compound, theory, remark, dissociation energy at 0 K [eV]
NH₂I⁺ → NH₂⁺ + I (gas phase), ωB97M-V//ωB97X-D3(BJ), not checked against measurements, 3.96